Calculated properties

At the WC level, SrCaWO5 (space group P1) (remark: doubtful: it includes the strain energy of another functional's geometry) shows an excess enthalpy over a mechanical mixture of C2 Ca₂WO₅ and C2 Sr₂WO₅ of 10.60 meV per atom.